DFT results

orthorhombic Cu3 O4 (No. 65), (100) facet by r2SCAN+U+rVV10 → surface energy per unit area 0.51 J m-2
tetragonal Al1 Na1 Si1 (No. 129) by DFT (r2SCAN) → surface energy for the energetically favored orientation and termination 0.28 J m-2, work function of the most stable termination of the lowest-energy surface 2.13 eV
Ba3Ir2O9 (R-3m) by DFT (r2SCAN) → total magnetic moment per atom 0.00 μ_B/atom
tetragonal Pb1 Se4 Sr3 (No. 139) by r2SCAN+rVV10 → bulk modulus B0 49 GPa